Computed values

Within r²SCAN, decohesion at a (111) layer of scandium atoms substituting for iridium in Ir [Fm-3m] (3.91 Sc per nm² or 1 per 4 primitive cells of the plane, neutral cell, cut between atomic planes 2.22 Å apart) (remark: not checked against measurements) is found to have a change in unrelaxed cleavage energy per Sc atom with respect to the pristine crystal of 0.07 eV, a critical cleavage stress σc for rigid separation of 40.3 GPa and a relative change in maximum cleavage stress compared with the pristine crystal of -5.2 %.